With DFT-PBEsol, we obtain for monoclinic GeHf3O8 (C2, no. 5) (remark: doubtful) a formation energy per atom of -2.81 eV per atom.
Calculations on orthorhombic AuCuSi2Zn2 (F222, no. 22) with DFT-PBEsol yield a volume of 15.0 Å³ per atom.
With DFT-PBE, we obtain for rock-salt scandium(III) nitride ((001) biaxial strain, ε = -1%) an elastic strain energy of 3.384 meV atom⁻¹ and an average in-plane stress (σ_xx + σ_yy)/2 (tensile > 0) of -4.607 GPa.
With DFT-PBE, we obtain for a freestanding sheet of S2TaTe2Ti (in-plane strain: +1%, biaxial) a mean density of states in a window of roughly ±0.2 eV centred on E_F of 0.591 states/eV per atom.
With hybrid DFT (HSE06), we obtain for a sheet of HgCdCl4 a calculated smallest direct gap of 4.131 eV.
Calculations on Sr2TiN2Br2 (I4/mmm) with r²SCANh yield a calculated smallest direct gap of 1.194 eV.
Calculations on monoclinic elemental selenium (C2/m, no. 12) with PBE+D3(BJ) yield an avg. Fermi velocity v_F of 5.763 10⁵ m/s and a relative energy vs. the P3221 polymorph of 98.58 meV atom⁻¹.
With SevenNet-l3i5 (machine-learned potential), we obtain for MoSn2 (P6222) (+1.6% biaxial strain in the (0001) plane, other dimensions held) (remark: doubtful: it relaxed to a cell whose proportions differ from the given one's by over 8%) a lowest q = 0 optical phonon frequency ν_opt (minus sign if imaginary) of -99.12 cm^-1.
With hybrid DFT (HSE06), we obtain for orthorhombic CrMg2MoO8 (Amm2, no. 38) (uniaxial strain ∥ [100]: -2.25%, transverse dimensions constant) (remark: doubtful: the run may have ended in a false, metastable or unconverged electronic or spin state) a calculated smallest direct gap of 3.867 eV.
Calculations on PtPdCo2Ge4 (Pm) with DFT-PBEsol yield a mean density of states in a window of roughly ±0.2 eV centred on E_F of 0.331 states/eV per atom.
With PET-OMat-S (machine-learned potential), we obtain for KBr (Pm-3m) a total energy with respect to the NaCl-type structure of 72.05 meV atom⁻¹.
Calculations on Li3AsO4 (I4/mmm) with DFT-PBE yield an electron effective mass m* of 1.08 m_0.
With vdW-DF2, we obtain for trigonal BiClNb (P3m1, no. 156) a mean density of states in a window of roughly ±0.2 eV centred on E_F of 0.736 states/eV per atom and an avg. Fermi velocity v_F of 3.550 10⁵ m/s.
Calculations on cubic Ag2PdSn (F-43m, no. 216) with optB88-vdW yield a mean density of states in a window of roughly ±0.2 eV centred on E_F of 0.327 states/eV per atom and an avg. Fermi velocity v_F of 10.13 10⁵ m/s.
With PET-MAD-S 1.6 (machine-learned potential), we obtain for rhombohedral CdS3Zn2 (R3, no. 146) ((0001) biaxial strain, ε = -1%) an elastic strain energy of 1.749 meV atom⁻¹ and an average in-plane stress (σ_xx + σ_yy)/2 (tensile > 0) of -1.269 GPa.
With PW91, we obtain for rhombohedral InO6V3 (R3, no. 146) (with the lattice vectors of V3GaO6) a largest atomic spin magnetic moment of 1.309 μ_B.